DFT results

| Compound | System | Functional | Remark | Bond length d(Hf-O) [Å] | Distance from Hf to its nearest bonded Cl neighbour [Å] | Hf-Cl bond length (max) [Å] | Minimum Hf–O bond distance to the substrate [Å] | max. Hf-O bond length (adsorbate-substrate) [Å] | Vertical distance above the highest heavy atom of the adsorbate-free surface [Å] |
|---|---|---|---|---|---|---|---|---|---|
| hydroxylated (001) face of monoclinic-phase ZrO2 bearing 7.5 bridging OH groups per square nanometer | Hf atom (in Cl2HHfO; bonded to O and 2 Cl, and to 3 O of the surface) of the adsorbed product of the step O-HfCl3* + H2O → O-HfCl2(OH)* + HCl (earlier: HfCl4 binds at O-H and loses Cl as HCl), surface coverage 0.93 nm⁻² | r2SCAN+rVV10 | the product may have lower forms | 2.03 | 2.39 | 2.45 | 2.07 | 2.14 | 1.0 |